PBE0-D3(BJ) predicts that gaseous WO2HI has a permanent electric dipole moment of 2.64 D, a highest occupied molecular orbital eigenvalue, ε_HOMO of -8.72 eV, a calculated E_gap (HOMO-LUMO) of 5.18 eV, a zero-point vibrational correction of 37.9 kJ mol⁻¹, an absolute entropy at 298 K (standard state) of 341 J/(mol K) and a harmonic wavenumber of the most intense infrared absorption of 1027 1/cm.
PBE0-D3(BJ) predicts that gaseous AlCl3(NH2Me) has a permanent electric dipole moment of 6.37 D, a highest occupied molecular orbital eigenvalue, ε_HOMO of -8.50 eV, a calculated E_gap (HOMO-LUMO) of 7.57 eV, a zero-point vibrational correction of 192.7 kJ mol⁻¹, an absolute entropy at 298 K (standard state) of 399 J/(mol K) and a harmonic wavenumber of the most intense infrared absorption of 566 1/cm.
scalar-relativistic r2SCAN gives an isolated pair of neutral V and Cu atoms (lowest electronic state found, positive if the Cu end is positive) a dipole moment at a separation of 1.8 Å of -1.29 D and a dipole moment at a separation of 2 Å of -1.30 D.
ωB97M-V without VV10//ωB97X-D3(BJ) predicts that gaseous AlH2(OiPr) (name: dihydrido(isopropoxo)aluminium) has a net dipole moment of 0.99 D.
ωB97M-V without VV10//ωB97X-D3(BJ) predicts that gaseous SiCl3(OCH2CF3) (name: trichloro(2,2,2-trifluoroethoxy)silane) has a net dipole moment of 1.67 D.
ωB97M-V without VV10//ωB97X-D3(BJ) gives gaseous Co(acac)3 (name: tris(acetylacetonato)cobalt) a net dipole moment of 0.02 D.
scalar-relativistic r2SCAN predicts that an isolated O⁰–Cr⁰ atom pair (sign convention: + for a positive Cr end, state: lowest found) has a dipole moment at a separation of 0.4 Å of -0.29 D, a dipole moment at a separation of 0.45 Å of -0.90 D, a dipole moment at a separation of 0.5 Å of -0.41 D, a dipole moment at a separation of 0.6 Å of -2.14 D, a dipole moment at a separation of 0.7 Å of -3.15 D and a dipole moment at a separation of 0.8 Å of -3.31 D.
ωB97M-V without VV10//ωB97X-D3(BJ) predicts that gaseous SiMe2(OtBu) (name: (tert-butoxo)dimethylsilicon) has a net dipole moment of 0.85 D.
ωB97X-D3(BJ) predicts that gaseous Si(CH3)3(OCH2) has a net dipole moment of 1.36 D.
scalar-relativistic r2SCAN gives an isolated Cu⁰–Ba⁰ atom pair (sign convention: + for a positive Ba end, state: lowest found) a dipole moment at a separation of 0.7 Å of 3.33 D, a dipole moment at a separation of 0.8 Å of 2.49 D, a dipole moment at a separation of 0.9 Å of 2.99 D, a dipole moment at a separation of 1 Å of 4.15 D, a dipole moment at a separation of 1.1 Å of 5.15 D and a dipole moment at a separation of 1.2 Å of 5.83 D.
ωB97X-D3(BJ) gives gaseous W(NH2NH)(OH)Cl4 a net dipole moment of 4.19 D.
ωB97M-V without VV10//ωB97X-D3(BJ) gives gaseous Hf(OMe)4(AsH3) (name: (arsine)tetramethoxohafnium) a net dipole moment of 1.42 D.
PBE0-D3(BJ) predicts that gaseous BH2(SMe) has a permanent electric dipole moment of 1.73 D, a highest occupied molecular orbital eigenvalue, ε_HOMO of -7.85 eV, a calculated E_gap (HOMO-LUMO) of 6.75 eV, a zero-point vibrational correction of 157.0 kJ mol⁻¹, an absolute entropy at 298 K (standard state) of 285 J/(mol K) and a harmonic wavenumber of the most intense infrared absorption of 2592 1/cm.
ωB97X-D3(BJ) predicts that gaseous Al(SiH3)Cl2 has a net dipole moment of 1.48 D.
PBE0-D3(BJ) predicts that gaseous NbF5(NCMe) (NCMe: acetonitrile) has a permanent electric dipole moment of 7.95 D, a highest occupied molecular orbital eigenvalue, ε_HOMO of -10.84 eV, a calculated E_gap (HOMO-LUMO) of 8.52 eV, a zero-point vibrational correction of 153.3 kJ mol⁻¹, an absolute entropy at 298 K (standard state) of 442 J/(mol K) and a harmonic wavenumber of the most intense infrared absorption of 683 1/cm.
ωB97M-V without VV10//ωB97X-D3(BJ) gives gaseous HfH(NMe2) (name: (dimethylamido)hydridohafnium) (remark: the spin-orbit correction may lower a closed shell slightly too much) a net dipole moment of 2.42 D.
scalar-relativistic r2SCAN gives an isolated Kr⁰–Ta⁰ atom pair (sign convention: + for a positive Ta end, state: lowest found) a dipole moment at a separation of 0.35 Å of -0.98 D, a dipole moment at a separation of 0.4 Å of 1.15 D, a dipole moment at a separation of 0.45 Å of 0.92 D, a dipole moment at a separation of 0.5 Å of -2.61 D, a dipole moment at a separation of 0.6 Å of -3.88 D and a dipole moment at a separation of 0.7 Å of -3.51 D.
scalar-relativistic r2SCAN predicts that an isolated Kr⁰–Lu⁰ atom pair (sign convention: + for a positive Lu end, state: lowest found) has a dipole moment at a separation of 0.35 Å of -1.42 D, a dipole moment at a separation of 0.4 Å of 0.76 D, a dipole moment at a separation of 0.45 Å of 2.88 D, a dipole moment at a separation of 0.5 Å of 0.92 D, a dipole moment at a separation of 0.6 Å of -2.44 D and a dipole moment at a separation of 0.7 Å of -2.64 D.
PBE0-D3(BJ) predicts that gaseous InCl2I has a permanent electric dipole moment of 1.28 D, a highest occupied molecular orbital eigenvalue, ε_HOMO of -8.32 eV, a calculated E_gap (HOMO-LUMO) of 5.38 eV, a zero-point vibrational correction of 7.2 kJ mol⁻¹, an absolute entropy at 298 K (standard state) of 362 J/(mol K) and a harmonic wavenumber of the most intense infrared absorption of 387 1/cm.
scalar-relativistic r2SCAN gives an isolated Mn⁰–Cu⁰ atom pair (sign convention: + for a positive Cu end, state: lowest found) a dipole moment at a separation of 1.2 Å of -0.52 D, a dipole moment at a separation of 1.3 Å of -0.82 D, a dipole moment at a separation of 1.4 Å of -0.37 D, a dipole moment at a separation of 1.5 Å of -0.46 D, a dipole moment at a separation of 1.6 Å of -0.56 D and a dipole moment at a separation of 1.8 Å of -0.76 D.
scalar-relativistic r2SCAN gives an isolated pair of neutral Ne and Hf atoms (lowest electronic state found, positive if the Hf end is positive) a dipole moment at a separation of 3.25 Å of -0.47 D.
ωB97M-V without VV10//ωB97X-D3(BJ) predicts that gaseous InH(OiPr) (name: hydrido(isopropoxo)indium) has a net dipole moment of 1.64 D.
ωB97M-V without VV10//ωB97X-D3(BJ) predicts that gaseous SiH3(SH) (name: (sulfanyl)silane) has a net dipole moment of 0.97 D.
PBE0-D3(BJ) gives gaseous MoO2Cl2(AsH3) a permanent electric dipole moment of 3.02 D, a highest occupied molecular orbital eigenvalue, ε_HOMO of -8.28 eV, a calculated E_gap (HOMO-LUMO) of 4.94 eV, a zero-point vibrational correction of 86.3 kJ mol⁻¹, an absolute entropy at 298 K (standard state) of 434 J/(mol K) and a harmonic wavenumber of the most intense infrared absorption of 1026 1/cm.
PBE0-D3(BJ) predicts that gaseous GeCl2(C2H4) has a permanent electric dipole moment of 3.51 D, a highest occupied molecular orbital eigenvalue, ε_HOMO of -7.52 eV, a calculated E_gap (HOMO-LUMO) of 5.40 eV, a zero-point vibrational correction of 145.1 kJ mol⁻¹, an absolute entropy at 298 K (standard state) of 390 J/(mol K) and a harmonic wavenumber of the most intense infrared absorption of 357 1/cm.
rev-vdW-DF2 predicts that gaseous Zn(C10H22N2)Cl2 (C10H22N2 has SMILES CN(C)C1CCCCC1N(C)C) (from the crystal with space group P21/c, 4 formula units per primitive cell, an ordered model of a disordered crystal) has a permanent electric dipole moment (μ) of 9.55 D, a mean Zn-Cl bond length of 2.196 Å and a mean Zn-N bond length of 2.160 Å.
scalar-relativistic r2SCAN predicts that an isolated Li⁰–Re⁰ atom pair (sign convention: + for a positive Re end, state: lowest found) has a dipole moment at a separation of 0.9 Å of 1.64 D, a dipole moment at a separation of 1 Å of 1.31 D, a dipole moment at a separation of 1.1 Å of 1.00 D, a dipole moment at a separation of 1.2 Å of 0.34 D, a dipole moment at a separation of 1.3 Å of -0.56 D and a dipole moment at a separation of 1.4 Å of -1.60 D.
scalar-relativistic r2SCAN predicts that an isolated Mn⁰–Ir⁰ atom pair (sign convention: + for a positive Ir end, state: lowest found) has a dipole moment at a separation of 0.7 Å of -1.75 D, a dipole moment at a separation of 0.8 Å of -1.59 D, a dipole moment at a separation of 0.9 Å of -1.54 D, a dipole moment at a separation of 1 Å of -1.43 D, a dipole moment at a separation of 1.1 Å of -1.09 D and a dipole moment at a separation of 1.2 Å of 0.00 D.
scalar-relativistic r2SCAN predicts that an isolated pair of neutral K and As atoms (lowest electronic state found, positive if the As end is positive) has a dipole moment at a separation of 1.8 Å of -6.13 D, a dipole moment at a separation of 2 Å of -6.56 D, a dipole moment at a separation of 2.2 Å of -7.18 D, a dipole moment at a separation of 2.4 Å of -7.98 D and a dipole moment at a separation of 2.6 Å of -8.76 D.
PBE0-D3(BJ) gives gaseous YCp2(iPr) a permanent electric dipole moment of 0.90 D, a highest occupied molecular orbital eigenvalue, ε_HOMO of -5.34 eV, a calculated E_gap (HOMO-LUMO) of 4.22 eV, a zero-point vibrational correction of 678.1 kJ mol⁻¹, an absolute entropy at 298 K (standard state) of 519 J/(mol K) and a harmonic wavenumber of the most intense infrared absorption of 792 1/cm.
PBE0-D3(BJ) gives gaseous GeF4(thf) (thf: tetrahydrofuran) a permanent electric dipole moment of 6.74 D, a highest occupied molecular orbital eigenvalue, ε_HOMO of -8.98 eV, a calculated E_gap (HOMO-LUMO) of 8.06 eV, a zero-point vibrational correction of 340.4 kJ mol⁻¹, an absolute entropy at 298 K (standard state) of 447 J/(mol K) and a harmonic wavenumber of the most intense infrared absorption of 718 1/cm.
ωB97M-V without VV10//ωB97X-D3(BJ) predicts that gaseous GeH3(NHtBu) (name: (tert-butylamino)germane) has a net dipole moment of 0.87 D.